Compound & Symmetry & Case & Theory & Remark & Result & experiment \\
\hline
Ag7 Hg1 Nb7 O24 Zr1 & R3, rhombohedral & - & r²SCANh & - & static dielectric constant 40.6 & - \\
Al2 Zn1 & Cmcm, orthorhombic & - & DFT (r2SCAN) & - & spectral bandwidth of optical hyperbolicity 0.00 eV; C*$_{ab}$ 0.0; lightness in CIE L*a*b* colour space 97; a* 0.00; b* value 0.0; minimum plasma energy over polarizations 8.63 eV & - \\
Cu1 O2 Y1 & P-6m2, hexagonal & - & r²SCAN+U & - & E$_f$ -2.46 eV/atom & - \\
B8 Cr3 Mn1 & Pm, monoclinic & (11-1) face & DFT (r2SCAN) & - & surface formation energy 2.60 J m⁻² & - \\
B2 Be2 F1 La1 O6 & Pmn2$_1$, orthorhombic & - & DFT (r2SCAN) & - & electronic dielectric permittivity ε$_{el}$ (r2SCAN meta-GGA) 3.37 & - \\
Al1 Ga1 P2 & Pmc2$_1$, orthorhombic & - & G0W0 with the Wannier-Mott model (from r²SCAN) & with the binding by the Wannier-Mott model & lowest direct exciton energy (G0W0+BSE) 2.57 eV & - \\
Al1 Ir2 Sb3 Te2 & Pc, monoclinic & (101) face & DFT (r2SCAN) & - & surface formation energy 0.92 J m⁻² & - \\
Gd1 N3 W1 & Pna2$_1$, orthorhombic & - & DFT (r2SCAN) & without LO-TO splitting & highest-frequency Γ mode without LO–TO splitting 970 cm^-1 & - \\
B2 Mn1 Ta2 & P4/mbm, tetragonal & - & DFT (r2SCAN) & - & largest atomic magnetic moment 1.36 Bohr magnetons; μ$_{0M}$ 0.00 T; absolute spin polarisation at the Fermi level 0.00 %; ferromagnetic stabilization energy relative to the lowest competing magnetic order -27 meV per magnetic atom & - \\
Cu1 O1 Tl1 & I4$_1$/acd, tetragonal & temperature: 300 & Boltzmann equation in the hybrid HSE06 & relaxed again to a c axis 10% longer than its try's & mean relative phonon linewidth at 300 K (BTE, HSE06) 11.62 % & - \\
Li1 N1 Sr1 & Pnma, orthorhombic & temperature: 300 & Boltzmann equation in PET-MAD, on a structure that the potential relaxed and DFT didn't & - & relative weight of the Wigner coherence term in κ$_{lat}$ at 300 K (BTE with an ML interatomic potential) 5.00 %; relative weight of the four-phonon channel in the scattering of phonons that carry heat, from MLIP-based Boltzmann transport at 300 K 6.0 %; cutoff MFP giving half of the total lattice thermal conductivity at 300 K by the BTE with a machine-learned force field 21.9 nm; phonon thermal conductivity along a at 300 K from the BTE with MLIP force constants 4.48 W/(m K); lattice thermal conductivity along the b axis at 300 K from the Boltzmann transport equation with a machine-learning potential 8.73 W/(m K); κ$_{ph}$ ∥ c (300 K, BTE, ML potential) 4.35 W/(m K) & - \\
S3 Sb1 Sc1 & Pnma, orthorhombic & - & r²SCANh & - & static dielectric constant 21.0 & - \\
keutschite (AgCu$_2$AsS$_4$) & - & - & hybrid DFT (HSE06) & - & calculated min. direct gap 1.46 eV; mass density 4.60 g/cm^3; decomposition energy (negative if stable) 0 meV per atom & - \\
Al4 Cs1 Ge5 In1 O20 Tl4 & P-4, tetragonal & - & hybrid DFT (HSE06) & without LO-TO splitting & highest-frequency Γ mode without LO–TO splitting 963 cm^-1 & - \\
In7 N8 Y1 & P3m1, trigonal & - & DFT (r2SCAN) & - & electronic dielectric permittivity ε$_{el}$ (r2SCAN meta-GGA) 7.80 & - \\
V2O5 & P21/c & - & r²SCAN+U & - & E$_f$ -2.28 eV/atom & V2O5 (Pmmn): formation enthalpy = -373 kcal/mol (298 K) \\